Calculated properties

r2SCAN+rVV10 with PBEsol's Born charges and ε∞ gives a (001) superlattice of perovskite SrTiO3 and CaTiO3 (1 and 3 cation planes in turn, stress-free, space group Pmc21, pseudocubic axes a ≤ b, single domain at 0 K and fixed strain) (remark: this method missed its lab check; omits the quantum motion that keeps real SrTiO3 non-polar) a cross-plane relative permittivity ε_r between applied fields of ±1 MV/cm of 181, a ΔP_⊥ at an out-of-plane field of 1 MV/cm of 15.96 μC/cm² and a stored energy density at an out-of-plane field of 1 MV/cm of 6.15 J/cm³.
HSE06-D3(BJ)//r2SCAN+rVV10 gives the ligand transfer O* + COF2 → O-COF* + F*, which hands F to a top In atom (originally bonded to 5 O) on (111)-oriented bixbyite In₂O₃ with a clean surface (1.78 nm² surface cell) (remark: not checked against measurements; a barrierless path may exist; a higher saddle may lie on the way; the saddle covers only a later part of the step; the saddle covers only part of the step) an activation barrier in the reverse direction of 0.04 eV.